{"formula": "Si4 Ta5 Ti1 Zr2", "sg": "No. 35", "xc": "DFT-r2SCAN", "volume [Å³/atom]": 17}
{"formula": "AuZr2", "sg": "I4/mmm", "xc": "PET-OMAD-S (machine-learned potential)", "energy of formation [eV/atom]": -0.4}
{"formula": "Co3 Ni2 Si10", "sg": "No. 71", "case": "applied [001]–[100] shear of +3.6%", "xc": "DFT-PBE", "mean distance to the nearest neighbour [Å]": 2.315, "shortest distance from Co to its first shell of neighbours [Å]": 2.308, "longest distance from Co to its first shell of neighbours [Å]": 2.323}
{"formula": "C2 Hf1 Si1 V2", "sg": "No. 156", "case": "-3.6% (0001) biaxial strain", "xc": "AM05", "density of states within about 0.2 eV of the Fermi level [states/eV per atom]": 0.749}
{"formula": "TaVO4", "sg": "Pmn21", "xc": "SevenNet-0 (machine-learned potential)", "bulk modulus [GPa]": 129}
{"formula": "RuZrMo4N6", "sg": "P3m1", "case": "-2% uniaxial strain along [1-100]", "xc": "DFT-PBE", "lattice constant c [Å]": 17.11, "density [g/cm³]": 8.870, "mean distance to the nearest neighbour [Å]": 2.148, "shortest distance from Ru to its first shell of neighbours [Å]": 2.081, "longest distance from Ru to its first shell of neighbours [Å]": 2.248, "mean transverse strain [%]": 0.551}
{"formula": "Co2 Ge1 O7 W1", "sg": "No. 8", "case": "in the unit cell of Co2SnWO7", "xc": "DFT-PBE", "net moment [μB/atom]": 0.5}
{"formula": "HfMoN2", "sg": "P-3m1", "case": "+3% biaxial strain in the (0001) plane", "xc": "PET-OMat-S (machine-learned potential)", "energy relative to the unstrained cell [meV/atom]": 20.12, "mean in-plane stress, positive in tension [GPa]": 9.268}